Computed values

crystal; symmetry; method; remark; maximum zone-center phonon frequency (no LO-TO splitting) [cm^-1]
ZrTiSi; I4/mmm; PET-OMAD-S (machine-learned potential); without LO-TO splitting; 338
MoPd2Ge3; Pmc2_1; GGA-PBEsol; without LO-TO splitting; 283
Rb2RuI6; Fm-3m; GGA-PBEsol; without LO-TO splitting; 193
InAlSe2; C2/c; GGA-PBEsol; without LO-TO splitting; 404
Sr2YSbO6; R-3; GGA-PBEsol; without LO-TO splitting; 735
Mg5Zn4Al4; I4/m; PET-OMAD-S (machine-learned potential); without LO-TO splitting; 285
Cu7GaSi2; I4/mmm; GGA-PBEsol; without LO-TO splitting; 358
NbNi2; I4/mmm; GGA-PBEsol; without LO-TO splitting; 243
TiCoAl4; Amm2; MACE-MPA-0 (machine-learned potential); without LO-TO splitting; 368
AuCu3Al2; I4_1/amd; GGA-PBEsol; without LO-TO splitting; 333
Ba2CdP2; Cmc2_1; PET-OMAD-S (machine-learned potential); without LO-TO splitting; 240
MgAu2F8; C2/m; rVV10; without LO-TO splitting; 574
Al3PAsSb; C222_1; GGA-PBEsol; without LO-TO splitting; 414
CoAu2AgIn; P3m1; GGA-PBEsol; without LO-TO splitting; 217
TaW6; R-3; EAM (force field); without LO-TO splitting; 210
TaIr2Cu; I4/mmm; GGA-PBEsol; without LO-TO splitting; 205
TiAuZn2; Fm-3m; PET-OMAD-S (machine-learned potential); without LO-TO splitting; 246
RhIn2; Fm-3m; LDA; without LO-TO splitting; 175
Pt5Ni4; I4/mmm; PET-OMat-S (machine-learned potential); without LO-TO splitting; 206
Co2PtNi8; C2/m; EAM (force field); without LO-TO splitting; 302
PdFeTe2; P-3m1; PET-OMat-S (machine-learned potential); without LO-TO splitting; 189
TaRh4Al5; P4/mmm; MACE-MPA-0 (machine-learned potential); without LO-TO splitting; 365
GaAl4PAs4; Imm2; GGA-PBEsol; without LO-TO splitting; 423
HfTa4Nb5; P4/mmm; GGA-PBEsol; without LO-TO splitting; 198
BaRuP; P4/nmm; PET-MAD-S 1.6 (machine-learned potential); without LO-TO splitting; 366
MgHg2Te3; Imm2; GGA-PBEsol; without LO-TO splitting; 245
In2GaSb3; C2/m; GGA-PBEsol; without LO-TO splitting; 149
MgHg4STe4; Imm2; GGA-PBEsol; without LO-TO splitting; 312
TaCoNiAl; F-43m; SevenNet-l3i5 (machine-learned potential); without LO-TO splitting; 236
Mo3Cr4; I4/mmm; GGA-PBEsol; without LO-TO splitting; 309
Sc4RuZn; P4/mmm; SevenNet-0 (machine-learned potential); "doubtful: it relaxed to a cell whose proportions differ from the given one's by over 8%; without LO-TO splitting"; 201
In2SnTeO8; Cmmm; MACE-MPA-0 (machine-learned potential); without LO-TO splitting; 697